Calculated properties

Formula & Symmetry & Theory & Mean imaginary part of the interband dielectric function from 800 to 2500 nm \\
\hline
RhCa3C4 & C2/m & r2SCAN meta-GGA & 4.6 \\
ZnLa2CaN & P4/mmm & r²SCAN+rVV10 & 18 \\
ScRhAu2 & I-4m2 & r2SCAN meta-GGA & 19 \\
PdNi2Ti2 & P4/mbm & r2SCAN meta-GGA & 50 \\
Cu4Pd3Ni & P4/mmm & r2SCAN meta-GGA & 35 \\
Sc2MgZrN & P4/mmm & r2SCAN meta-GGA & 20 \\
In5PtMg8 & I-4m2 & r2SCAN meta-GGA & 75 \\
AuY2Si2 & P4/mbm & r2SCAN meta-GGA & 21 \\
TiTa2Mn3 & P4/mmm & r2SCAN meta-GGA & 18 \\
ZnMnBaP & P4/nmm & r²SCAN+rVV10 & 23 \\
Ir12Sr2Si7 & P-6 & r2SCAN meta-GGA & 37 \\
AuCu7Pt4 & P-3m1 & r2SCAN meta-GGA & 44 \\
NiNbBiSe3 & P21/m & r2SCAN meta-GGA & 21 \\
Pd5Cu2Al & Pbam & r2SCAN meta-GGA & 49 \\
HfSc4As5 & Immm & r2SCAN meta-GGA & 8.6 \\
PtCu5Au4 & P4/mmm & r2SCAN meta-GGA & 28 \\